Simulation summary

HSE06 ΔSCF on r²SCAN geometries gives a nearest-neighbor O_P–Cd_Ga pair in zinc blende GaP (F-43m) (charge -2, atom: Cd with 1 O at 2.32 Å, 3 P at 2.57 to 2.72 Å and 1 Ga at 2.79 Å, part of the defect) (remark: such values missed their lab check, which had only other elements; one k-point can split like atoms by about 0.3 eV) a core-level Cd 3d binding-energy shift (relative to Cd on Ga's site at charge -1) of -0.42 eV.